Simulation summary

CsNa2Cl3·2H2O [C2/c], positive charge carriers (holes)
functional: HSE06 with spin–orbit coupling
absolute Seebeck coefficient S(T = 300 K) at doping level N = 1e+18 cm⁻³: 742 uV/K
absolute Seebeck coefficient S(T = 300 K) at doping level N = 1e+19 cm⁻³: 543 uV/K
absolute Seebeck coefficient S(T = 300 K) at doping level N = 1e+20 cm⁻³: 344 uV/K
absolute Seebeck coefficient S(T = 300 K) at doping level N = 1e+21 cm⁻³: 135 uV/K

brownmillerite-type Ca2Al2O5, positive charge carriers (holes)
functional: HSE06 with spin–orbit coupling
absolute Seebeck coefficient S(T = 300 K) at doping level N = 1e+18 cm⁻³: 591 uV/K
absolute Seebeck coefficient S(T = 300 K) at doping level N = 1e+19 cm⁻³: 393 uV/K
absolute Seebeck coefficient S(T = 300 K) at doping level N = 1e+20 cm⁻³: 196 uV/K
absolute Seebeck coefficient S(T = 300 K) at doping level N = 1e+21 cm⁻³: 40 uV/K

SrGeO3 [P-1], positive charge carriers (holes)
functional: r²SCAN with spin–orbit coupling
remark: The holes are so heavy that they may hop rather than move in bands, which the calculation assumes
absolute Seebeck coefficient S(T = 300 K) at doping level N = 1e+18 cm⁻³: 729 uV/K
absolute Seebeck coefficient S(T = 300 K) at doping level N = 1e+19 cm⁻³: 530 uV/K
absolute Seebeck coefficient S(T = 300 K) at doping level N = 1e+20 cm⁻³: 332 uV/K
absolute Seebeck coefficient S(T = 300 K) at doping level N = 1e+21 cm⁻³: 128 uV/K

InSbSe [Pm], conduction electrons
functional: HSE06 with spin–orbit coupling
absolute Seebeck coefficient S(T = 300 K) at doping level N = 1e+18 cm⁻³: -370 uV/K
absolute Seebeck coefficient S(T = 300 K) at doping level N = 1e+19 cm⁻³: -180 uV/K
absolute Seebeck coefficient S(T = 300 K) at doping level N = 1e+20 cm⁻³: -59 uV/K
absolute Seebeck coefficient S(T = 300 K) at doping level N = 1e+21 cm⁻³: -39 uV/K

In2AlAsSe3 [Cm], positive charge carriers (holes)
functional: r²SCAN with spin–orbit coupling
remark: The undoped crystal's own electrons and holes change the coefficient by 10 μV/K or more up to 10¹⁸ per cm³ at 900 K, and the second set's often at heavier doping and lower temperature too. Those values hang on the gap, and on giving electrons and holes the same relaxation time. r2SCAN usually makes a gap too narrow. HSE06 gives these bands a gap of 1.36 eV
absolute Seebeck coefficient S(T = 300 K) at doping level N = 1e+18 cm⁻³: 588 uV/K
absolute Seebeck coefficient S(T = 300 K) at doping level N = 1e+19 cm⁻³: 390 uV/K
absolute Seebeck coefficient S(T = 300 K) at doping level N = 1e+20 cm⁻³: 195 uV/K
absolute Seebeck coefficient S(T = 300 K) at doping level N = 1e+21 cm⁻³: 38 uV/K

Ca3Sn2O7 [Cmcm], positive charge carriers (holes)
functional: r²SCAN with spin–orbit coupling
absolute Seebeck coefficient S(T = 300 K) at doping level N = 1e+18 cm⁻³: 651 uV/K
absolute Seebeck coefficient S(T = 300 K) at doping level N = 1e+19 cm⁻³: 453 uV/K
absolute Seebeck coefficient S(T = 300 K) at doping level N = 1e+20 cm⁻³: 259 uV/K
absolute Seebeck coefficient S(T = 300 K) at doping level N = 1e+21 cm⁻³: 96 uV/K

CaVF7 [P21/m], conduction electrons
functional: HSE06 with spin–orbit coupling
remark: The electrons are so heavy that they may hop rather than move in bands, which the calculation assumes
absolute Seebeck coefficient S(T = 300 K) at doping level N = 1e+18 cm⁻³: -802 uV/K
absolute Seebeck coefficient S(T = 300 K) at doping level N = 1e+19 cm⁻³: -604 uV/K
absolute Seebeck coefficient S(T = 300 K) at doping level N = 1e+20 cm⁻³: -406 uV/K
absolute Seebeck coefficient S(T = 300 K) at doping level N = 1e+21 cm⁻³: -214 uV/K

LiSr2Si3 [Fddd], electrons
functional: r²SCAN with spin–orbit coupling
remark: The undoped crystal's own electrons and holes change the coefficient by 10 μV/K or more up to 10²⁰ per cm³ at 300 K, up to 10²⁰ at 600 K and up to 10²¹ at 900 K, and the second set's often at heavier doping and lower temperature too. Those values, of which some even have their sign reversed, hang on the gap, and on giving electrons and holes the same relaxation time. r2SCAN usually makes a gap too narrow. HSE06 gives these bands no gap
absolute Seebeck coefficient S(T = 300 K) at doping level N = 1e+18 cm⁻³: 21 uV/K
absolute Seebeck coefficient S(T = 300 K) at doping level N = 1e+19 cm⁻³: -1 uV/K
absolute Seebeck coefficient S(T = 300 K) at doping level N = 1e+20 cm⁻³: -134 uV/K
absolute Seebeck coefficient S(T = 300 K) at doping level N = 1e+21 cm⁻³: -68 uV/K